formula, space group, system, method, remark, min. Hf-S distance at max. stress (neighbors defined at zero strain) [angstrom], largest separation of initially neighbouring hafnium and sulfur atoms at the highest stress reached [angstrom]
HfS2, P-3m1, "1T polytype, in shear on (0001) along [-1100], other stresses relaxed", r2SCAN+rVV10, "the indices depend on the axes' setting, which may be turned 180° about c from the usual one", 2.54, 2.54